Calculated properties

CuGaRhTi (space group F-43m) (biaxial ε_∥ = +1.2%, (111) plane) was studied in r2SCAN+rVV10, where its computed E_g equals 0.0 eV.

Al2Ga2N3Sb (space group Cmm2) was studied in HSE06, where its computed E_g equals 0.0 eV.

Within MS0, LuZrF6 (space group Fm-3m) is found to have a computed E_g of 0.0 eV.

Within HISS, ordered Sr2AuAs0.5P0.5 (space group P2/m) is found to have a computed E_g of 0.9 eV.